compound  space group  method  k_film(193 nm)  film RI at 193 nm
SrCaSbI  R3m  r2SCAN with the gap of HSE06, with independent particles  1.46  1.73
trigonal Mg₁₉Zn₈N₁₈  P31m, #157  r2SCAN with the gap of HSE06, with independent particles  1.40  1.98
beta-manganese(II) sulfide  -  r2SCAN+rVV10 with the gap of HSE06, with independent particles  0.71  1.96
monoclinic PbSe₃  P2₁/m, #11  r2SCAN+rVV10 with the gap of HSE06, with independent particles  1.76  1.21
orthorhombic GaAlN₂  Pna2₁, #33  r2SCAN with the gap of HSE06, with independent particles  0.27  2.67
orthorhombic GeSeS  I2₁2₁2₁, #24  r2SCAN with the gap of HSE06, with independent particles  1.98  2.19
orthorhombic Cu₂TiO₄  Imma, #74  r2SCAN+U with the gap of HSE06, with independent particles  0.89  1.99
tetragonal MgSb₂O₄  P4₂/mbc, #135  r2SCAN+rVV10 with the gap of HSE06, with independent particles  1.11  1.95